Calculated properties

* wurtzite AlN [P63mc], Ge on Al's site next to a vacancy of N, charge +1, spin 1/2, about Cs symmetry, nucleus: Al with 3 N at 1.86 to 1.87 Å, 3.14 Å from the atom with the most spin: DD-PBE0 on HSE06 geometries (remark: the isotropic part lacks core polarization) isotropic component of the aluminum-27 hyperfine interaction 69.8 MHz, ²⁷Al dipolar hyperfine coupling b (A_∥ = a_iso + 2b) 8.69 MHz
* sapphire (Al₂O₃), F-C pair (F_O–C_O), charge 0, spin 1/2, about C1 symmetry, nucleus: Al with 4 O at 1.82 to 2.08 Å and 1 C at 1.97 Å, 1.97 Å from the atom with the most spin: PBEsol on HSE06 geometries (remark: the isotropic part lacks core polarization) isotropic component of the aluminum-27 hyperfine interaction 69.6 MHz, ²⁷Al dipolar hyperfine coupling b (A_∥ = a_iso + 2b) 8.50 MHz